{"formula": "tetragonal Ni3P(110) on cubic NaBr(100)", "xc": "r²SCAN+rVV10", "remark": "this method failed a lab check: work of separation", "work of separation [J/m²]": 0.462}
{"formula": "Al2Si8C9O", "sg": "Pmc2_1", "xc": "hybrid DFT (HSE06)", "calculated least direct gap [eV]": 3.48}
{"formula": "P4/nmm SnO(001) on Cmcm DyCl3(001)", "xc": "r²SCAN+rVV10", "work of separation [J/m²]": 0.141, "shortest distance across [Å]": 3.92, "interface dipole [eV]": 0.0663}
{"formula": "hexagonal NbN(10-10) on cubic GaN(100)", "xc": "r²SCAN+rVV10", "shortest distance across [Å]": 1.98, "interface dipole [eV]": 0.832}
{"formula": "P-3m1 PdTe2(0001) on P63/mmc MoTe2(0001), fit 2", "xc": "r²SCAN+rVV10 with HSE06 band edges", "remark": "this method failed a lab check: a barrier's change between two metals on one substrate", "electron barrier [eV]": 0.659, "hole barrier [eV]": 0.549}
{"formula": "film of cubic NaF(100) on monoclinic Ag2SiS3(001)", "xc": "r²SCAN+rVV10 with HSE06 band edges", "valence offset (film less substrate) [eV]": -2.91, "conduction offset (film less substrate) [eV]": 3.42}
{"formula": "GaSb0.625As0.375–Al0.75In0.25As heterointerface grown on In0.585Ga0.415As(001)", "xc": "HSE06 + spin-orbit coupling", "electron barrier from the first layer into the second [eV]": 0.276, "hole barrier from the first layer into the second [eV]": 0.809, "calculated first layer's gap [eV]": 0.634, "calculated second layer's gap [eV]": 1.72}
{"formula": "fcc Pt(100) on tetragonal BiOCl(001), lattice match 2", "xc": "r²SCAN+rVV10", "shortest distance across [Å]": 2.47, "interface dipole [eV]": 0.958}
{"formula": "film of tetragonal CaMoO4(001) on cubic Si(100)", "xc": "r²SCAN+rVV10 with HSE06 band edges", "valence offset (film less substrate) [eV]": -3.56, "conduction offset (film less substrate) [eV]": 0.148}
{"formula": "rhombohedral Bi4Se3(0001) on TiO2(101) [I4_1/amd]", "xc": "r²SCAN+rVV10", "remark": "this method failed a lab check: work of separation", "work of separation [J/m²]": 0.315}
{"formula": "orthorhombic FeAl3Si2(001) on β-SiB3(100)", "xc": "r²SCAN+rVV10", "shortest distance across [Å]": 2.15, "interface dipole [eV]": -0.913}
{"formula": "monolayer WSe2 on AuIn2(111)", "xc": "r²SCAN+rVV10 with HSE06 band edges", "remark": "this method failed a lab check: a barrier's change between two contacts, against spectra", "electron barrier [eV]": 0.760, "hole barrier [eV]": 0.989}
{"formula": "film of rhombohedral Al2O3(0001) on hexagonal WS2(0001)", "xc": "r²SCAN+rVV10 with HSE06 band edges", "valence offset (film less substrate) [eV]": -1.88, "conduction offset (film less substrate) [eV]": 4.81}
{"formula": "vertical PdS2/MoSe2 heterostructure of monolayers", "xc": "r²SCAN+rVV10", "binding energy [meV/Å²]": 16.6, "spacing [Å]": 3.29, "interface dipole [eV]": -0.0294}
{"formula": "TaRe2Si (tantalum rhenium silicide)", "sg": "Fm-3m", "case": "partner: MgO(001)", "xc": "DFT (r2SCAN)", "work of adhesion to MgO(001) by r2SCAN [J/m²]": 1.78}
{"formula": "Bi(0001)/rhombohedral trifluoride-type AlF3(11−20)", "xc": "r²SCAN+rVV10", "remark": "this method failed a lab check: a work of adhesion's change between two substrates", "work of separation [J/m²]": 0.230, "work of adhesion (at most twice the metal's surface energy) [J/m²]": 0.229, "contact angle [degrees]": 105}